First-principles data

1. densified amorphous SiO2 network, one CO molecule, lowest-energy site in one cell, centered 2.78 Å from the nearest atom of the pristine glass, shortest contact C–O 2.68 Å: r2SCAN+rVV10 (remark: not checked against measurements; the glass is a bond-switching model) insertion energy (from the gas phase, negative when bound) -0.03 eV, ZPE correction to the solution energy 0.05 eV